Simulation summary

RPBE//r2SCAN+rVV10 predicts that the reaction O-GaMe2* + O3 → O-GaMe(OOOMe)* (oxidant's insertion; following O-H* + GaMe3 → O-GaMe2* + CH4; the grafted Ga is bonded to one O and one OH of the surface) on α-cristobalite SiO2(101) terminated by 4.9 non-geminal single silanol groups per nm² (1.63 nm² supercell) (remark: not checked against measurements) has a reaction energy ΔE, separated reactants → product of -2.27 eV and a reaction energy at the most stable site found, from separated reactants to product of -2.17 eV. rev-vdW-DF2 predicts that the reaction CH3OH* → CH3* + OH* on Ru(0001) precovered with 5.9 CH3 per nm² (supercell area of 1.02 nm²) (remark: not checked against measurements) has a surface reaction energy ΔE, each adsorbate in its own cell of -0.68 eV.